Calculated properties

crystal; symmetry; case; theory; mean distance to the nearest neighbour [Å]; distance between the film's outermost nuclei [Å]; shortest distance between two atoms [Å]
Cu2Co; C2/m; (100) facet, t_film = 12.2 Å; GGA-PBEsol; 2.454; 10.28; 2.374